gas-phase dissociation MoCl4(PMe3)2 → MoCl3(PMe3)2 + Cl
functional: ωB97M-V//ωB97X-D3(BJ)
remark: not checked against measurements
bond dissociation energy (BDE) at 0 K: 3.14 eV

the gas-phase dissociation RuFCl3 → RuCl3 + F
functional: PBE0-D3(BJ)//ωB97X-D3(BJ)
remark: not checked against measurements; a ground state's spin is unsure
bond dissociation energy (BDE) at 0 K: 3.12 eV

reaction W(CO)2(N2)(g) → W(CO)(N2)(g) + CO(g)
functional: ωB97M-V//ωB97X-D3(BJ)
remark: not checked against measurements; a ground state's spin is unsure
bond dissociation energy (BDE) at 0 K: 2.48 eV

gas-phase dissociation GaMe2(OiPr) → GaMe(OiPr) + CH3
functional: ωB97M-V//ωB97X-D3(BJ)
remark: not checked against measurements
bond dissociation energy (BDE) at 0 K: 3.21 eV

gas-phase dissociation Si(NMe2)(OMe)2 → Si(OMe)2 + NMe2
functional: B2GP-PLYP-D3(BJ)//ωB97X-D3(BJ)
remark: not checked against measurements
bond dissociation energy (BDE) at 0 K: 1.96 eV

gas-phase dissociation GaH3(NCMe) → GaH3 + MeCN, NCMe: acetonitrile
functional: CCSD(T)//ωB97X-D3(BJ)
remark: not checked against measurements
bond dissociation energy (BDE) at 0 K: 0.59 eV

reaction BCl2(NSi2H6)(g) → BCl2(g) + NSi2H6(g)
functional: CCSD(T)//ωB97X-D3(BJ)
remark: not checked against measurements
bond dissociation energy (BDE) at 0 K: 5.88 eV

bond breaking in a free SiI molecule to give neutral Si and I atoms
functional: r2SCAN-D4//ωB97X-D3(BJ)
remark: not checked against measurements
bond dissociation energy (BDE) at 0 K: 3.13 eV